First-principles data

Ge2STe (space group Cm), (010) surface, 4.0 Å film by HSE06@PBE -> E<sub>vac</sub> − E<sub>CBM</sub> 3.66 eV
MnFePtGa (space group F-43m), (110) surface, 8.5 Å film by PBE -> total magnetic moment per atom 1.43 μB per atom